DFT results

Ca4Rh2Zn3 (#12), (001) slab, 13.1 Å thick film by SG4 -> work function 2.7 eV
LuCuO3 (#62) by MACE-MPA-0 (machine-learned potential) (remark: without LO-TO splitting) -> maximum zone-center phonon frequency (no LO-TO splitting) 593 cm⁻¹
Sr2Pt2GaAl (#15), neutral native Al interstitial, 24-atom simulation cell, with respect to the elemental phases by PET-OMat-S (machine-learned potential) -> formation energy 1.6 eV
MnAsS4 (C2/m), sheet, 2 layers by rVV10 -> work function 5.8 eV